Simulation summary

r2SCAN gives Ag2BiSbSe4 [I-4m2, no. 119] an interband imaginary permittivity ε″ at 3 eV of 17 and an interband imaginary permittivity ε″ at 5 eV of 5.8. r2SCAN predicts that Ca2PdAg [Fm-3m, no. 225] has an interband imaginary permittivity ε″ at 0.5 eV of 11, an interband imaginary permittivity ε″ at 0.75 eV of 13, an interband imaginary permittivity ε″ at 1 eV of 17, an interband imaginary permittivity ε″ at 1.25 eV of 33, an interband imaginary permittivity ε″ at 1.5 eV of 21 and an interband imaginary permittivity ε″ at 2 eV of 6.2. r2SCAN predicts that Cs2Zn3ScF12 [R-3m, no. 166] has an interband imaginary permittivity ε″ at 0.5 eV of 8.1, an interband imaginary permittivity ε″ at 0.75 eV of 1.6, an interband imaginary permittivity ε″ at 1 eV of 0.13, an interband imaginary permittivity ε″ at 1.25 eV of 0.19, an interband imaginary permittivity ε″ at 1.5 eV of 0.40 and an interband imaginary permittivity ε″ at 2 eV of 0.57. r2SCAN predicts that TiNbMoAl [F-43m, no. 216] has an interband imaginary permittivity ε″ at 3 eV of 25 and an interband imaginary permittivity ε″ at 5 eV of 10. r2SCAN predicts that Ba3Pt8Ga [R3m] has an interband imaginary permittivity ε″ at 0.5 eV of 42, an interband imaginary permittivity ε″ at 0.75 eV of 24, an interband imaginary permittivity ε″ at 1 eV of 18, an interband imaginary permittivity ε″ at 1.25 eV of 19, an interband imaginary permittivity ε″ at 1.5 eV of 23 and an interband imaginary permittivity ε″ at 2 eV of 22. r2SCAN predicts that ZrAg2 [P6/mmm, no. 191] has an interband imaginary permittivity ε″ at 0.5 eV of 30, an interband imaginary permittivity ε″ at 0.75 eV of 20, an interband imaginary permittivity ε″ at 1 eV of 17, an interband imaginary permittivity ε″ at 1.25 eV of 18, an interband imaginary permittivity ε″ at 1.5 eV of 30 and an interband imaginary permittivity ε″ at 2 eV of 33. r2SCAN predicts that Zr3Zn3N [Fd-3m, no. 227] has an interband imaginary permittivity ε″ at 0.5 eV of 63, an interband imaginary permittivity ε″ at 0.75 eV of 54, an interband imaginary permittivity ε″ at 1 eV of 42, an interband imaginary permittivity ε″ at 1.25 eV of 25, an interband imaginary permittivity ε″ at 1.5 eV of 21 and an interband imaginary permittivity ε″ at 2 eV of 17. r2SCAN+rVV10 predicts that 1T-ZrTe2 [P-3m1] has an interband imaginary permittivity ε″ at 3 eV of 5.8 and an interband imaginary permittivity ε″ at 5 eV of 9.3. r2SCAN predicts that Zr3Ag2In4 [C2/m, no. 12] has an interband imaginary permittivity ε″ at 0.5 eV of 33, an interband imaginary permittivity ε″ at 0.75 eV of 28, an interband imaginary permittivity ε″ at 1 eV of 31, an interband imaginary permittivity ε″ at 1.25 eV of 27, an interband imaginary permittivity ε″ at 1.5 eV of 22 and an interband imaginary permittivity ε″ at 2 eV of 16. r2SCAN predicts that Nb3Mo3SnSi [R3, no. 146] has an interband imaginary permittivity ε″ at 0.5 eV of 66, an interband imaginary permittivity ε″ at 0.75 eV of 61, an interband imaginary permittivity ε″ at 1 eV of 62, an interband imaginary permittivity ε″ at 1.25 eV of 49, an interband imaginary permittivity ε″ at 1.5 eV of 35 and an interband imaginary permittivity ε″ at 2 eV of 34. r2SCAN gives Mg4Pd2In5 [P2/m, no. 10] an interband imaginary permittivity ε″ at 3 eV of 7.2 and an interband imaginary permittivity ε″ at 5 eV of 2.6. r2SCAN gives Ti3CPN [P-3m1, no. 164] an interband imaginary permittivity ε″ at 0.5 eV of 100, an interband imaginary permittivity ε″ at 0.75 eV of 67, an interband imaginary permittivity ε″ at 1 eV of 48, an interband imaginary permittivity ε″ at 1.25 eV of 43, an interband imaginary permittivity ε″ at 1.5 eV of 29 and an interband imaginary permittivity ε″ at 2 eV of 17. r2SCAN predicts that Fr3MnH6 [Fm-3m, no. 225] has an interband imaginary permittivity ε″ at 0.5 eV of 10, an interband imaginary permittivity ε″ at 0.75 eV of 3.3, an interband imaginary permittivity ε″ at 1 eV of 0.00, an interband imaginary permittivity ε″ at 1.25 eV of 0.03, an interband imaginary permittivity ε″ at 1.5 eV of 0.06 and an interband imaginary permittivity ε″ at 2 eV of 0.53. r2SCAN predicts that La6Rh2IrN [R3, no. 146] has an interband imaginary permittivity ε″ at 3 eV of 15 and an interband imaginary permittivity ε″ at 5 eV of 7.5. r2SCAN gives Sc7Sb [Fm-3m] an interband imaginary permittivity ε″ at 3 eV of 7.3 and an interband imaginary permittivity ε″ at 5 eV of 5.3. r2SCAN gives Ca2Au2Ga [Immm, no. 71] an interband imaginary permittivity ε″ at 0.5 eV of 51, an interband imaginary permittivity ε″ at 0.75 eV of 66, an interband imaginary permittivity ε″ at 1 eV of 51, an interband imaginary permittivity ε″ at 1.25 eV of 37, an interband imaginary permittivity ε″ at 1.5 eV of 24 and an interband imaginary permittivity ε″ at 2 eV of 7.4. r2SCAN gives CaPd3 [Pm-3m] an interband imaginary permittivity ε″ at 3 eV of 12 and an interband imaginary permittivity ε″ at 5 eV of 5.8. r2SCAN gives LaAgGa [C2/m] an interband imaginary permittivity ε″ at 3 eV of 7.9 and an interband imaginary permittivity ε″ at 5 eV of 6.7. r2SCAN gives Y8GaSe4S3 [R-3m] an interband imaginary permittivity ε″ at 3 eV of 4.9 and an interband imaginary permittivity ε″ at 5 eV of 6.3. r2SCAN predicts that BaGeSi [Pmmm, no. 47] has an interband imaginary permittivity ε″ at 0.5 eV of 22, an interband imaginary permittivity ε″ at 0.75 eV of 17, an interband imaginary permittivity ε″ at 1 eV of 10, an interband imaginary permittivity ε″ at 1.25 eV of 7.0, an interband imaginary permittivity ε″ at 1.5 eV of 8.9 and an interband imaginary permittivity ε″ at 2 eV of 10. r2SCAN+rVV10 predicts that BaSr2SbN [P4/mmm] has an interband imaginary permittivity ε″ at 3 eV of 7.1 and an interband imaginary permittivity ε″ at 5 eV of 6.0. r2SCAN predicts that LaPt3Ge [I4mm, no. 107] has an interband imaginary permittivity ε″ at 0.5 eV of 46, an interband imaginary permittivity ε″ at 0.75 eV of 41, an interband imaginary permittivity ε″ at 1 eV of 38, an interband imaginary permittivity ε″ at 1.25 eV of 37, an interband imaginary permittivity ε″ at 1.5 eV of 27 and an interband imaginary permittivity ε″ at 2 eV of 19. r2SCAN predicts that AcScZn2Al2 [P-3m1, no. 164] has an interband imaginary permittivity ε″ at 3 eV of 15 and an interband imaginary permittivity ε″ at 5 eV of 7.7. r2SCAN gives Ti3Ga [I4/mmm, no. 139] an interband imaginary permittivity ε″ at 3 eV of 16 and an interband imaginary permittivity ε″ at 5 eV of 7.1.